Calculated properties

compound  space group  case  theory  remark  DOS near E_F (about ±0.4 eV) [states/eV per atom]
As2PdY  No. 12  substitutional nickel on the palladium site (Ni_Pd), 1 in 8  hybrid DFT (HSE06)  doubtful: the cells may differ in a second way, such as a distortion that only some of them made, so their differences needn't come from the stated change  0.407